Calculated properties

| Formula | Symmetry | Functional | n-type DOS effective mass [mₑ] | Conduction-band effective DOS at 300 K [per cm³] | Spacing of the two lowest CBs [eV] | Effective mass of holes [mₑ] | Valence band DOS mass [mₑ] | Effective density of states in the valence band at 300 K [per cm³] |
|---|---|---|---|---|---|---|---|---|
| C24H27N3O8SZn | #1 | r²SCAN+rVV10 | 7.5 | 5.1e+20 | 1.38 | 14 | 9.8 | 7.7e+20 |